Calculated properties

B3 AlAs; revPBE; theoretical bandgap 1.6 eV [expt.: band gap 2.16 eV (approximate)]